Simulation summary

At the PBEsol level, the band of the O-H stretch of weakly hydrogen-bonded OH bonded to two Hf (the lower in wavenumber of 2 such; one mode per cell) at the reacting site after the step O-H* + (O)2HfCl2* → (O)3HfCl* + HCl (earlier: HfCl4 binds at O-H and loses Cl as HCl, then the grafted group loses Cl as HCl to another O-H; one surface proton had also moved) on hydroxylated m-HfO2(001) (7.6 μ-OH per nm²) (1.1 nm² supercell) (remark: the product may have lower forms) shows a mean bond distance of the stretching bonds of 0.986 Å.
At the harmonic transition-state theory on rev-vdW-DF2 level, Al(CH3CH(CH2)CH3)2* + RuF5* → Al(CH3CH(CH2)CH3)2F* + RuF4* on the Al-terminated RuAl(100) surface (remark: this method missed its lab check on barriers; only an estimate, as no saddle converged) shows a common logarithm of the rate constant of the back reaction in s⁻¹ per site, at 300 °C and unit coverages of -11.1.
According to PBEsol on rescaled r2SCAN geometries, brittle cleavage parallel to the (10-11) crystallographic plane of LiTaO3 (lithium metatantalate) (R3c, No. 161) (LiNbO3-type structure, corrugated cut with sides interlocking by 0.60 Å, O outermost on both sides) (remark: not checked against measurements; this cut was chosen for its relaxed work, and a flat one may break fewer bonds) has a peak cohesive stress in unrelaxed cleavage, approximated by the stress at r2SCAN's peak-stress opening of 33.3 GPa.
At the r2SCAN level, substitutional Mn_Ti at the coincidence-site interface of C54-structure TiSi2(001) with 3C-SiC(111) terminated by Si (solute on the Ti sublattice 1.0 Å from the interface plane, one solute atom per 0.59 nm² of interface, 3:7 surface-cell coincidence, in-plane rotation of 10.7°, in-plane strains of 1.6% and 1% in SiC, a the shortest and c the longest lattice vector) (remark: not checked against measurements; an idealized interface, with no sites tried inside the SiC) shows a solute segregation energy, referenced to a substitutional site in bulk TiSi2 (negative values favour segregation) of -0.31 eV.
At the rev-vdW-DF2 level, the reaction Ru(hfac)2(CO)2* → Ru(hfac)2(CO)* + CO* on Ru(0001) precovered with 0.6 hfac per nm² (1.59 nm² cell, hfac: hexafluoroacetylacetonate) (remark: this method missed its lab check on clean surfaces' barriers; any barrier to entering the layer is left out) shows an apparent activation barrier, referenced to the gas-phase reactant of -3.02 eV.
According to HSE06-D3(BJ)//r2SCAN+rVV10, the etch step PF3(g) → F (on 2 Mg) + PF2 (on 2 Mg and 1 O), with the surface's Mg-O parted (PF3 breaking its P-F bond) on bare (100) surface of MgO (1.41 nm² supercell) (remark: not checked against measurements; the product is barely a minimum) has an energy of reaction (infinitely separated reactants to product) of -0.35 eV.
According to HSE06, Al-site Pb in sapphire (aluminum(III) oxide) (N↑ − N↓ equivalent to 1 μB at q = 0 and 0 μB at q = -1) (remark: such energies were too low in their lab check) has a vertical transition energy for radiative electron capture, initial charge state 0 of 2.46 eV, a vertical photoionisation energy for electron release from charge state -1 of 5.07 eV, a vertical transition energy for radiative hole capture, initial charge state -1 of 3.04 eV and a vertical hole photoionization energy of the defect in charge state 0 of 5.66 eV.
According to r2SCAN ΔSCF on r2SCAN+rVV10 geometries, a Si atom (in Cl2HSi; bonded to H and 2 Cl, and to 4 Cu of the surface) of reacted SiHCl3 (split into Cl2HSi (on Cu) and Cl (on Cu)) on pristine copper (100) substrate (adsorbate coverage of 0.99 per nm²) (remark: not checked against measurements; other products may be lower) has a Si 2p3/2 CLS after adding the surface's pre-adsorption work function (ref. Si bonded to H and 3 Cl in SiHCl3 gas) of -3.95 eV, an initial-state part of the Si 2p3/2 shift (relative to Si bonded to H and 3 Cl in gaseous SiHCl3, after adding the adsorbate-free surface's work function) of -0.68 eV and a final-state (screening) part of the Si 2p3/2 shift (relative to Si bonded to H and 3 Cl in gaseous SiHCl3, after adding the adsorbate-free surface's work function) of -3.27 eV.